When Cu on Si's site in diamond cubic Si [Fd-3m] (charge +1, spin 1, about C3v symmetry, nucleus: Si with 4 Si at 2.35 to 2.38 Å, 5.87 Å from the atom with the most spin, mean of 3 alike) is calculated with HSE06 (remark: the ground state is unsure), the Voronoi spin population of the atom is 0.023 electrons, the integrated s spin density inside the atomic PAW sphere is 0.001 electrons and the p contribution to the site's PAW-sphere spin magnetisation is 0.010 electrons.